SrMgGaSn2 (space group I-4m2) by r²SCAN → Drude plasma frequency 4.30 eV, Fermi velocity vF (rms) 7.41 ×10⁵ m/s, ρ·λ 21.5 ×10⁻¹⁶ Ω m², ωp,min 3.49 eV, maximum plasma frequency 5.57 eV, figure of merit ρλ along the optimal transport axis 13.9 ×10⁻¹⁶ Ω m²
In2Te3 (space group P21/c) by r2SCAN+rVV10 → mean atoms-in-molecules (AIM) charge on In 0.79 e, mean atoms-in-molecules (AIM) charge on Te -0.53 e